Crystal; Space group; Case; Method; Remark; Result
AlPSe2S2; P222; electron carriers; r2SCAN with spin–orbit coupling; -; "300 K Seebeck coefficient when doped to 1e+18 carriers per cubic centimeter -549 μV/K; 300 K Seebeck coefficient when doped to 1e+19 carriers per cubic centimeter -353 μV/K; 300 K Seebeck coefficient when doped to 1e+20 carriers per cubic centimeter -178 μV/K; 300 K Seebeck coefficient when doped to 1e+21 carriers per cubic centimeter -62 μV/K"
chalcopyrite CuAlS2; I-42d; -; r2SCAN; -; "axial strain εa (%) at a volume strain of 1% 0.36; per cent change in c-axis length for a unit-cell volume change of 1 per cent 0.28"
Tutton salt Tl2Mn(SO4)2·6H2O; -; -; r2SCAN+U+rVV10; -; "rms displacement u_rms of Tl along [100] at T = 298 K 0.176 Å; rms displacement u_rms of Tl along [010] at T = 298 K 0.182 Å; rms thermal displacement of Tl atoms parallel to c at 298 K 0.184 Å; rms displacement u_rms of Mn along [100] at T = 298 K 0.149 Å; rms displacement u_rms of Mn along [010] at T = 298 K 0.145 Å; rms thermal displacement of Mn atoms parallel to c at 298 K 0.137 Å"
antiperovskite SrPt3P; -; -; PBEsol with spin–orbit coupling; -; "resistivity temperature coefficient α at room temperature 0.34 % per K; volume resistivity at 77 K 20 μΩ-cm; 8 nm wire resistivity at room temperature along the best of three axes 92 μΩ-cm; current-weighted MFP at room temperature 3.1 nm; Drude relaxation time at room temperature 4.5 fs; κel at room temperature from the Wiedemann–Franz relation 8.0 W/mK"
CuZnW2O8; P1; -; r2SCAN; -; specific heat cv at 298 K 0.356 J g⁻¹ K⁻¹
LiGaW2O8; P2/c; holes; HSE06 with spin–orbit coupling; -; "300 K Seebeck coefficient when doped to 1e+18 carriers per cubic centimeter 756 μV/K; 300 K Seebeck coefficient when doped to 1e+19 carriers per cubic centimeter 558 μV/K; 300 K Seebeck coefficient when doped to 1e+20 carriers per cubic centimeter 362 μV/K; 300 K Seebeck coefficient when doped to 1e+21 carriers per cubic centimeter 183 μV/K"
WO3; P4/nmm; holes; r2SCAN with spin–orbit coupling; The undoped crystal's own electrons and holes change the coefficient by 10 μV/K or more up to 10¹⁸ per cm³ at 600 K and up to 10¹⁹ at 900 K, and the second set's often at heavier doping and lower temperature too. Those values, of which some even have their sign reversed, hang on the gap, and on giving electrons and holes the same relaxation time. r2SCAN usually makes a gap too narrow. HSE06 gives these bands a gap of 1.70 eV; "largest ratio of power factor to scattering time at room temperature 15 ×10¹⁰ W/(m K² s); largest ratio of power factor to scattering time at 600 K 30 ×10¹⁰ W/(m K² s); largest ratio of power factor to scattering time at 900 K 48 ×10¹⁰ W/(m K² s)"
kermesite (Sb2OS2); P-1; holes; HSE06 with spin–orbit coupling; -; "600 K Seebeck coefficient when doped to 1e+18 carriers per cubic centimeter 629 μV/K; 600 K Seebeck coefficient when doped to 1e+19 carriers per cubic centimeter 431 μV/K; 600 K Seebeck coefficient when doped to 1e+20 carriers per cubic centimeter 234 μV/K; 600 K Seebeck coefficient when doped to 1e+21 carriers per cubic centimeter 61 μV/K"
ReTeS; F-43m; positive charge carriers (holes); r2SCAN with spin–orbit coupling; The undoped crystal's own electrons and holes change the coefficient by 10 μV/K or more up to 10¹⁹ per cm³ at 300 K, up to 10¹⁹ at 600 K and up to 10²⁰ at 900 K, and the second set's often at heavier doping and lower temperature too. Those values hang on the gap, and on giving electrons and holes the same relaxation time. r2SCAN usually makes a gap too narrow. HSE06 gives these bands a gap of 0.43 eV; "600 K Seebeck coefficient when doped to 1e+18 carriers per cubic centimeter 99 μV/K; 600 K Seebeck coefficient when doped to 1e+19 carriers per cubic centimeter 133 μV/K; 600 K Seebeck coefficient when doped to 1e+20 carriers per cubic centimeter 134 μV/K"
SbAsTe3; C2/m; at 300 K; r2SCAN+rVV10; -; "100 × F_cubic/F_harmonic at classical thermal displacements 21; four-phonon scattering as a percentage of all scattering of heat-carrying phonons 9; percentage contribution of tunneling to thermal conductivity 12"
Zn3In2Se6; R3; -; HSE06; -; "high-frequency dielectric constant ε∞ 6.39; refractive index (RI) 2.53; double refraction 0.004; reflectance in the transparent region below the gap 0.187; electronic polarizability αe 42.5 Å³ per formula unit"
TiSn7O16; Immm; electron carriers; HSE06 with spin–orbit coupling; -; "largest ratio of power factor to scattering time at room temperature 2.2 ×10¹⁰ W/(m K² s); largest ratio of power factor to scattering time at 600 K 7.2 ×10¹⁰ W/(m K² s); largest ratio of power factor to scattering time at 900 K 13 ×10¹⁰ W/(m K² s)"